Calculated properties

Hf3Ni2Au3 in #189 by DFT (r2SCAN) -> bare intraband plasma frequency ħω_p 3.89 eV, lowest unscreened intraband plasma energy over electric-field directions 2.64 eV, ħω of the lowest plasmon 13.47 eV, plasmonic quality factor −ε1/ε2 at 633 nm 0.02, total solar absorptance of an opaque surface 42 %, daylight transmittance of a 10 nm film 33 %